Simulation summary

Rb2KMnF6 in I4/m, O substituting for F (4-fold site), 1 in 18 by DFT (PBEsol) → calculated gap between the highest occupied and lowest unoccupied levels 0.573 eV
Ga3As2N in Cmc2_1 by PET-MAD-S 1.6 (machine-learned potential) → formation energy -0.36 eV/atom
RbCl2F in P4/mmm by DFT (PBEsol) → V/N 26.5 Å³ per atom
Ti2Sn2SSe7 in P1, neutral Sn vacancy (next to 6 Se), 36-atom cell by HSE06+D3(BJ) (remark: doubtful: the average over energy may be far from the value at the Fermi level itself, and can even change the other way) → N(E) within ~0.4 eV of E_F 0.091 states/eV per atom
Cd8LuS9 in Cm, middle impurity pair by DFT (r2SCAN) (remark: doubtful) → defect pairing energy (negative when pairing is favourable) 0.326 eV
AlPd3Ag5 in Imm2 by PBEsol+DMFT → max. long-lived d moment (PM state) 0.012 Bohr magnetons, max. instantaneous d moment 0.613 Bohr magnetons, mass enhancement m*/m 1.009
AgPd2Hf in P4/mmm, (1 1 0) slab, 7.2 Å thick film by DFT (r2SCAN) → work function Φ 4.41 eV
SnTi2Ca2O8 in C2/m, (1 1 0) slab, 10.5 Å thick film by DFT (PBEsol) → electron affinity (EA) 3.12 eV
TiMoSiC3 in P3m1 by r²SCAN+SOC → N(E) within ~0.4 eV of E_F 0.230 states/eV per atom
In4CuPd in I422, (1 0 0) slab, 6.6 Å thick film by EV93 (remark: doubtful) → N(E) within ~0.2 eV of E_F 0.444 states/eV per atom
HgCd2MgTe4 in Amm2, In incorporated on the Cd sublattice (In_Cd), site fraction 1/8 by DFT (PBEsol) → substitutional energy 0.81 eV
HgBeS2 in R3m, (11-20) slab, 3.7 Å thick film by DFT (LDA) → ionization potential (IP) 6.37 eV